DFT results

Task: estimate the DFT-PBEsol result for rock-salt MgO with 1 Cd for Mg in 16 formula units (stress-free, space group Im-3m) (remark: not checked against measurements).
Answer: lowest optical phonon frequency at q = 0 (32-atom cell, no non-analytic correction) 154 1/cm and Gamma-point frequency of the top optical branch (32-atom cell, nonanalytic term omitted) 620 1/cm

Task: estimate the DFT-PBEsol result for perovskite SrZrO3 with 1 Sr for Zr and 1 O vacancy in 8 formula units (lowest arrangement found, stress-free, space group P1) (remark: not checked against measurements).
Answer: lowest optical phonon frequency at q = 0 (39-atom cell, no non-analytic correction) 48 1/cm and Gamma-point frequency of the top optical branch (39-atom cell, nonanalytic term omitted) 766 1/cm

Q: What does DFT-PBEsol give for rock-salt MgO with 2 Zr for Mg and 2 Mg vacancies per 16 formula units (minimum-energy configuration among those examined, no residual stress, sp. gr. C2/m) (remark: not checked against measurements)?
A: The lowest optical phonon frequency at q = 0 (30-atom cell, no non-analytic correction) is 157 1/cm and the Gamma-point frequency of the top optical branch (30-atom cell, nonanalytic term omitted) is 701 1/cm.

Q: What does DFT-PBEsol give for a (111)-oriented SrZrO$_{3}$/BaZrO$_{3}$ perovskite superlattice (2 cation layers alternating with 2, no applied stress, P$\bar{1}$ space group) (remark: not checked against measurements; its symmetry isn't settled; a negative frequency is imaginary)?
A: The lowest optical phonon frequency at q = 0 (40-atom cell, no non-analytic correction) is -12 1/cm and the Gamma-point frequency of the top optical branch (40-atom cell, nonanalytic term omitted) is 785 1/cm.